elpasolite Cs₂NaLaCl₆ (Fm-3m, no. 225)
functional: r²SCAN
calculated band gap: 5.38 eV

CuAlI4, sheet, +1% biaxial strain in its plane
functional: PBE+D3(BJ)
calculated band gap: 0.51 eV

Y2ScInN4 (I4/mmm), -1% biaxial strain in the (110) plane
functional: PBE0
calculated band gap: 2.18 eV

HfCl₄ (P2/c, no. 13)
functional: LDA
calculated band gap: 3.79 eV

Au₄N₃Cl₃ (C2, no. 5), +3% [010] uniaxial strain, lateral dimensions fixed
functional: r²SCAN
calculated band gap: 0.59 eV

AlB₃N₄ (Imm2, no. 44), under 1.5 GPa
functional: GFN1-xTB (tight binding)
remark: doubtful: it relaxed to a cell whose proportions differ from the given one's by over 8%
calculated band gap: 0.55 eV

Al2PAs (R3m), -0.5% biaxial strain in the (0001) plane
functional: revPBE
calculated band gap: 1.39 eV

Pb₃Zr₂O₇ (I4/mmm, no. 139)
functional: PBEsol
calculated band gap: 2.03 eV